DFT-PBEsol predicts that cubic boron nitride (under biaxial strain of +2.4% in the (110) plane, other dimensions fixed) has a calculated band-gap energy of 4.09 eV. In experiments on unstrained BN (cubic, F-43m), the band gap is 6.0 eV (uncertainty 0.5 eV, X-ray emission spectra).
B3LYP+SOC gives ordered Mg0.25Cd0.5Hg0.25S in I-42m, #121 (under biaxial strain of +1% in the (001) plane, other dimensions fixed) a calculated band-gap energy of 2.36 eV.
optB86b-vdW predicts that PtZnC4N4 in P42/mcm, #132 has a calculated band-gap energy of 4.04 eV.
HSE12 gives the Sc-Rh-Zn-Cd compound ScRhZn3Cd in R3m, #160 a calculated band-gap energy of 0.42 eV.
DFT-PBEsol predicts that In2AlP2As in Cm, #8 has a calculated band-gap energy of 0.80 eV.
HSE12 predicts that WTi2C3 in Cm has a calculated band-gap energy of 0.00 eV.
DFT-HSE06 predicts that Nb4MoC2N3 in P-6m2 has a calculated band-gap energy of 0.00 eV.
DFT-HSE06 gives SnGe3Si6 in R3m (+2.4% biaxial strain in the (0001) plane) a calculated band-gap energy of 0.61 eV.